Calculated properties

According to HISS, a vacancy of Ga in β-Ga2O3 (C2/m) (on the Ga site with 4 O neighbours at a mean 1.84 Å, net spin 3 μB at charge +2 and 2 μB at charge +1) (remark: the same atoms are lower as another defect; the spin is unsure; such values missed their lab check) has a vertical emission energy for radiative electron capture at charge state +2 of 2.79 eV.